Simulation summary

InFe2Br8 (space group No. 8) / r2SCAN+U+rVV10 / electron density of states mass 11 m_e / effective density of conduction states at 300 K 9e+20 per cm³ / distance to the next conduction band of its spin 0.01 eV / hole mass 12 m_e / hole density of states mass 7.4 m_e / effective density of valence states at 300 K 5.1e+20 per cm³
ScIr6Si4 (space group P-6m2) / r2SCAN meta-GGA / mean Bader basin volume (Sc) 10.8 Å³ / mean Bader basin volume (Ir) 18.9 Å³ / mean Bader basin volume (Si) 8.6 Å³
Cu2AsO4 (space group No. 2) / r2SCAN+U / energy above hull 27 meV/atom / density 5.00 g/cm³
AlGaAg2Sr (space group No. 44) / r2SCAN meta-GGA / resistivity times mean free path along worst axis 18.4 ×10⁻¹⁶ Ω m²